compound	space group	method	anisotropic Eliashberg Tc (r2SCAN) [K]
D022 VNi3	I4/mmm	anisotropic Eliashberg theory in r2SCAN	0.0